DFT results

DFT (LDA) run on L12 Pt3Ag, (110) biaxial strain, ε = +1.5% finished: average DOS within approximately ±0.2 eV of the Fermi level = 0.874 states/eV per atom, total energy per atom referenced to zero strain = 7.758 meV atom⁻¹, mean in-plane stress (negative in compression) = 5.608 GPa
PBE+SOC run on WC-type tungsten mononitride, (0001) biaxial strain, ε = -1.2% finished: average DOS within approximately ±0.2 eV of the Fermi level = 0.540 states/eV per atom, average vF = 6.532 10⁵ m/s
DFT (LDA) run on MnMgSSe, sheet, on the lattice of MnFeSSe finished: average DOS within approximately ±0.2 eV of the Fermi level = 0.495 states/eV per atom, spin polarization near the Fermi level = -27.48 %, maximum site-projected spin moment = 4.157 μB
DFT-PBEsol run on TiO (titanium monoxide) (P42/mmc), under 10 GPa pressure (remark: doubtful) finished: average DOS within approximately ±0.2 eV of the Fermi level = 0.655 states/eV per atom
DFT-PBE run on Hf6NiSb2 (P-62m), (0001) biaxial strain, ε = +0.5% finished: average DOS within approximately ±0.2 eV of the Fermi level = 0.548 states/eV per atom
DFT-PBE run on vacancy-ordered double perovskite Cs2WCl6 (Fm-3m) finished: average DOS within approximately ±0.2 eV of the Fermi level = 1.472 states/eV per atom
DFT-PBE run on AgO (silver(II) oxide) (P42/mmc) finished: average DOS within approximately ±0.2 eV of the Fermi level = 0.451 states/eV per atom, average vF = 3.528 10⁵ m/s
DFT (r2SCAN) run on Zr2WHfSi4 (Pm) finished: average DOS within approximately ±0.2 eV of the Fermi level = 0.435 states/eV per atom
DFT (LDA) run on CsCl-type HfRu finished: average DOS within approximately ±0.2 eV of the Fermi level = 0.228 states/eV per atom, average vF = 6.751 10⁵ m/s
DFT (LDA) run on MnFe2Co (C2/m), -3.6% uniaxial strain along [100], other dimensions held finished: average DOS within approximately ±0.2 eV of the Fermi level = 1.003 states/eV per atom, spin polarization near the Fermi level = 35.32 %, maximum site-projected spin moment = 2.478 μB
DFT-PBE run on MnP-type platinum silicide, (001) biaxial strain, ε = +2.4% finished: average DOS within approximately ±0.2 eV of the Fermi level = 0.241 states/eV per atom, total energy per atom referenced to zero strain = 13.12 meV atom⁻¹, mean in-plane stress (negative in compression) = 5.526 GPa
DFT-PBE run on RuFe2Ni (P4/mmm), under 10 GPa pressure finished: average DOS within approximately ±0.2 eV of the Fermi level = 1.220 states/eV per atom, spin polarization near the Fermi level = -13.08 %, maximum site-projected spin moment = 2.277 μB
AM05 run on Sr2TiRuO6 (I4/m) finished: average DOS within approximately ±0.2 eV of the Fermi level = 0.348 states/eV per atom, spin polarization near the Fermi level = -26.89 %, maximum site-projected spin moment = 1.256 μB
DFT-PBE run on L12 ScPd3 (Pm-3m) finished: average DOS within approximately ±0.2 eV of the Fermi level = 0.647 states/eV per atom, average vF = 3.666 10⁵ m/s
DFT (LDA) run on HfTiC (R3m) finished: average DOS within approximately ±0.2 eV of the Fermi level = 0.604 states/eV per atom, average vF = 3.138 10⁵ m/s
DFT-PBE run on Bi2TiAlO6 (Fm-3m) (remark: doubtful) finished: average DOS within approximately ±0.2 eV of the Fermi level = 0.330 states/eV per atom
WC run on MnTe (P63/mmc), +1% biaxial strain in the (11-20) plane (remark: doubtful) finished: average DOS within approximately ±0.2 eV of the Fermi level = 0.344 states/eV per atom
optB88-vdW run on AuO2F6 (P-1), under 2 GPa pressure finished: average DOS within approximately ±0.2 eV of the Fermi level = 0.848 states/eV per atom
AM05 run on CaCo2Ge2 (I4/mmm), on the lattice of CaPd2Ge2 finished: average DOS within approximately ±0.2 eV of the Fermi level = 0.710 states/eV per atom, spin polarization near the Fermi level = 3.89 %, maximum site-projected spin moment = 0.545 μB
DFT-PBE run on CsHg4As3 (P4/mmm), same cell size and shape as CsCd4As3 finished: average DOS within approximately ±0.2 eV of the Fermi level = 0.219 states/eV per atom
DFT-PBE run on Ti2PtCu (P4/mmm) finished: average DOS within approximately ±0.2 eV of the Fermi level = 1.269 states/eV per atom
r²SCAN+D3(BJ) run on IrCu (R-3m) finished: average DOS within approximately ±0.2 eV of the Fermi level = 1.058 states/eV per atom, average vF = 4.026 10⁵ m/s, total-energy difference E − E_C2/m = -370.2 meV atom⁻¹
WC run on Co2PdNi3 (P3m1) finished: average DOS within approximately ±0.2 eV of the Fermi level = 1.208 states/eV per atom, spin polarization near the Fermi level = -72.06 %, maximum site-projected spin moment = 1.800 μB
DFT-PBE run on rock salt scandium phosphide (Fm-3m) finished: average DOS within approximately ±0.2 eV of the Fermi level = 0.127 states/eV per atom, G_VRH = 63.45 GPa, aggregate Young's modulus Y (VRH) = 156.4 GPa, stiffness matrix element C11 = 219.0 GPa, stiffness matrix element C12 = 36.88 GPa, stiffness matrix element C44 = 49.65 GPa
PBE+D3(BJ) run on InGaNAs (P3m1), +3% strain along the [0001] axis, no transverse cell relaxation finished: average DOS within approximately ±0.2 eV of the Fermi level = 0.126 states/eV per atom, total energy per atom referenced to zero strain = 9.404 meV atom⁻¹, uniaxial stress σ (positive in tension) = 4.815 GPa
DFT (r2SCAN) run on Pt2GeSi (Pmc21) finished: average DOS within approximately ±0.2 eV of the Fermi level = 0.219 states/eV per atom
DFT-PBE run on Hf2Ag (I4/mmm) finished: average DOS within approximately ±0.2 eV of the Fermi level = 0.410 states/eV per atom, average vF = 4.694 10⁵ m/s
optB86b-vdW run on GaRu3C (Pm-3m) finished: average DOS within approximately ±0.2 eV of the Fermi level = 0.950 states/eV per atom, G_VRH = 127.0 GPa, aggregate Young's modulus Y (VRH) = 328.2 GPa, stiffness matrix element C11 = 519.1 GPa, stiffness matrix element C12 = 135.3 GPa, stiffness matrix element C44 = 95.79 GPa
DFT-PBE run on Au (Fm-3m) finished: average DOS within approximately ±0.2 eV of the Fermi level = 0.292 states/eV per atom, average vF = 13.26 10⁵ m/s, G_VRH = 18.88 GPa, aggregate Young's modulus Y (VRH) = 54.20 GPa, stiffness matrix element C11 = 154.5 GPa, stiffness matrix element C12 = 132.0 GPa [experimental value: shear modulus 28 GPa (fcc, 293 K), Young's modulus 80 GPa (fcc, 298 K), C11 186 GPa (fcc, single crystal, 298 K), C12 157 GPa (fcc)]
r²SCAN+rVV10 run on Co (cobalt) (I4/mmm) (remark: doubtful: it relaxed to a cell whose proportions differ from the given one's by over 8%) finished: average DOS within approximately ±0.2 eV of the Fermi level = 0.959 states/eV per atom, average vF = 4.908 10⁵ m/s, spin polarization near the Fermi level = -72.21 %, G_VRH = 104.4 GPa, aggregate Young's modulus Y (VRH) = 269.5 GPa, maximum site-projected spin moment = 1.987 μB [experimental value: Co (P63/mmc): shear modulus 80 GPa (298 K), ordered moment 1.72 μB (for Co, 0 K, neutron diffraction); Co (hcp, P63/mmc): Young's modulus 206 GPa]
SCAN run on MnFeAs (P-62m) finished: average DOS within approximately ±0.2 eV of the Fermi level = 0.301 states/eV per atom, spin polarization near the Fermi level = 62.96 %, maximum site-projected spin moment = 3.515 μB [experimental value: MnFeAs (Cu2Sb type, P4/nmm): ordered moment 3.6 μB (for Mn, M(II) site, mainly Mn)]
DFT (LDA) run on Ba2TiVS6 (P-3m1) (remark: doubtful) finished: average DOS within approximately ±0.2 eV of the Fermi level = 0.335 states/eV per atom, maximum site-projected spin moment = 0.064 μB, spin polarization near the Fermi level = 26.11 %